Computed values

With r2SCAN+rVV10, we obtain for hexafluoroacetylacetone (enol) adsorbed on Ge(100)-(2×1), with one Cl on each dimer atom (coverage 0.78 per nm², intact) a shortest nonbonded distance from adsorbate C to surface Cl of 3.26 Å. With r2SCAN+rVV10, we obtain for hexafluoroacetylacetone (enol) adsorbed on Si(100)-(2×1), with one Cl on each dimer atom (associative (non-dissociative) adsorption at 0.85 nm⁻²) a shortest nonbonded distance from adsorbate C to surface Cl of 3.34 Å and a largest change in C-F bond length on adsorption of -0.021 Å.